DFT results

Compound	Space group	System	Theory	Remark	Result
AlCuCo2	P3m1, No. 156	-	EAM (force field)	-	bulk modulus 90 GPa
InLaOTe	R3m, No. 160	-	GGA-PBEsol	-	density 6.457 g/cm³; mean distance to the nearest neighbour 2.631 Å; lattice constant a 4.030 Å; lattice constant c 21.79 Å; mean distance from the O site to its 3 nearest neighbours 2.332 Å
gallium mononitride	P-6m2, No. 187	-	rVV10	doubtful	lowest optical phonon at the zone centre (negative if imaginary) -53.42 cm⁻¹
Ni2Sc	Fd-3m, No. 227	strained +5.4% in shear between [110] and [001]	GGA-PBEsol	-	mean distance to the nearest neighbour 2.503 Å; shortest distance from Sc to its first shell of neighbours 2.759 Å; longest distance from Sc to its first shell of neighbours 2.985 Å